First-principles data

4H-silicon carbide [P6_3mc], complex formed by an O interstitial defect and an Al-on-Si substitution, 4H polytype, charge +1, Cs symmetry, atom: the defect's Al, with 1 O and 3 C as neighbours | DFT (r2SCAN) | largest principal self-force constant with all other atoms frozen: 24.2 eV/Å² | second-largest eigenvalue of the single-atom Hessian (all other atoms frozen): 20.2 eV/Å² | self-force constant along the softest principal axis with the rest of the lattice frozen: 13.5 eV/Å²
hafnium oxide [Pca2_1], complex formed by a Ta-on-Hf substitution and a C-on-O substitution, charge +3, at a 3-fold site of O, C1 symmetry, atom: the defect's C, with 2 O, 1 Ta and 1 Hf as neighbours | DFT (r2SCAN) | largest principal self-force constant with all other atoms frozen: 36.1 eV/Å² | second-largest eigenvalue of the single-atom Hessian (all other atoms frozen): 16.5 eV/Å² | self-force constant along the softest principal axis with the rest of the lattice frozen: 12.7 eV/Å²
α-quartz germanium dioxide, complex formed by a P-on-Ge substitution and an Al-on-Ge substitution, charge 0, C1 symmetry, atom: the defect's P, with 4 O as neighbours | DFT (r2SCAN) | largest principal self-force constant with all other atoms frozen: 74.6 eV/Å² | second-largest eigenvalue of the single-atom Hessian (all other atoms frozen): 57.9 eV/Å² | self-force constant along the softest principal axis with the rest of the lattice frozen: 55.9 eV/Å²